Calculated properties

When InGa3P4 (Cm) (+1.2% biaxial strain in the (100) plane) is calculated with DFT-PBE (remark: doubtful: the cell isn't fully relaxed), the direction-averaged hole mass mh (harmonic mean) is 0.160 m₀, the energy relative to the unstrained structure is 3.227 meV/atom and the average in-plane stress (σxx + σyy)/2 (tensile > 0) is 1.865 GPa.

When CaGeSn2O6 (P4/mmm) is calculated with MS2 (remark: doubtful), the direction-averaged hole mass mh (harmonic mean) is 1.159 m₀.

When Al3AsSb2 (P-4m2) is calculated with AM05, the direction-averaged hole mass mh (harmonic mean) is 0.177 m₀.

When KMgLuH6 (P3m1) is calculated with DFT-PBEsol, the direction-averaged hole mass mh (harmonic mean) is 0.336 m₀.

We ran AM05 on LaTeCl (P4/nmm) (-1.2% strain applied along the [110] axis) and found that its direction-averaged hole mass mh (harmonic mean) is 0.438 m₀.

When NaCuH2S2 (Pccm) is calculated with DFT-PBE (remark: doubtful), the direction-averaged hole mass mh (harmonic mean) is 1.528 m₀.

When ordered Ba0.5Sr0.5TiO3 (Pmm2) is calculated with SCAN, the direction-averaged hole mass mh (harmonic mean) is 1.204 m₀.

When ordered In0.5Al0.5Sb0.25P0.25As0.5 (P1) (P1 ordering, 67% unlike pairs) is calculated with DFT-r2SCAN, the direction-averaged hole mass mh (harmonic mean) is 0.398 m₀ and the relative energy vs. Pm ordering is -1.790 meV/atom.

When a sheet of PbBrI is calculated with DFT-r2SCAN, the direction-averaged hole mass mh (harmonic mean) is 1.411 m₀.

We ran DFT-r2SCAN on Ta2O5 (Cmmm) ([100] axis strained by +1.6%, remaining dimensions unchanged) and found that its direction-averaged hole mass mh (harmonic mean) is 2.159 m₀, its energy relative to the unstrained structure is 3.956 meV/atom and its σ (uniaxial, tension positive) is 6.002 GPa.

We ran DFT-r2SCAN on rock salt CaSe and found that its direction-averaged hole mass mh (harmonic mean) is 0.433 m₀.

We ran WC on Sc2HfO5 (Cmc21) ([100] axis strained by -3.6%, remaining dimensions unchanged) (remark: doubtful) and found that its direction-averaged hole mass mh (harmonic mean) is 1.196 m₀.

We ran DFT-PBE on Sn3Ge3N8 (P-6) (remark: doubtful) and found that its direction-averaged hole mass mh (harmonic mean) is 2.484 m₀.

We ran r2SCAN+rVV10 on cubic SnTiO3 (Pm-3m) (on the lattice of PbTiO3) and found that its direction-averaged hole mass mh (harmonic mean) is 0.369 m₀.

We ran RPBE on ordered Mg0.5Zn0.5O (R-3m) (+2% isotropic strain within the (0001) plane) and found that its direction-averaged hole mass mh (harmonic mean) is 1.296 m₀, its energy relative to the unstrained structure is 7.988 meV/atom and its average in-plane stress (σxx + σyy)/2 (tensile > 0) is 6.167 GPa.

When unstrained ZnS (zincblende, F-43m) is measured, the hole mass is 0.59 m_e (300 K). When zinc blende ZnS (+1.2% isotropic strain within the (001) plane) is calculated with DFT (LDA), the direction-averaged hole mass mh (harmonic mean) is 0.344 m₀, the energy relative to the unstrained structure is 1.670 meV/atom and the average in-plane stress (σxx + σyy)/2 (tensile > 0) is 1.156 GPa.

When ordered Ge1.5Si1.5N4 (P-6) (-0.75% isotropic strain within the (0001) plane) is calculated with AM05 (remark: doubtful), the direction-averaged hole mass mh (harmonic mean) is 8.890 m₀.

We ran PBEsol+D3(BJ) on a freestanding sheet of Sb2SSeI2 (in-plane strain: -3%, biaxial) (remark: doubtful) and found that its direction-averaged hole mass mh (harmonic mean) is 0.911 m₀.

We ran WC on ordered Sc0.6Ga0.4N (R-3m) (lattice parameters set to Sc3In2N5 values) and found that its direction-averaged hole mass mh (harmonic mean) is 0.541 m₀.

When GeC (R-3m) (pressure: 1.5 GPa) is calculated with GLLB-SC, the direction-averaged hole mass mh (harmonic mean) is 0.924 m₀.

When Cs4BiTaCl12 (R-3m) (+1% biaxial strain in the (0001) plane, other dimensions held) is calculated with r2SCAN+D3(BJ)-ATM, the direction-averaged hole mass mh (harmonic mean) is 2.813 m₀, the energy relative to the unstrained structure is 0.525 meV/atom and the average in-plane stress (σxx + σyy)/2 (tensile > 0) is 0.252 GPa.

We ran DFT-r2SCAN on ordered In0.5Ga0.25Al0.25As0.5P0.5 (Pmm2) and found that its direction-averaged hole mass mh (harmonic mean) is 0.197 m₀.

When ordered AlP0.4As0.6 (Imm2) is calculated with DFT-r2SCAN, the direction-averaged hole mass mh (harmonic mean) is 0.408 m₀.

We ran DFT-PBEsol on ordered Sn0.75Si0.25O2 (Immm) (+2.25% isotropic strain within the (001) plane) and found that its direction-averaged hole mass mh (harmonic mean) is 1.454 m₀, its energy relative to the unstrained structure is 16.16 meV/atom and its average in-plane stress (σxx + σyy)/2 (tensile > 0) is 10.29 GPa.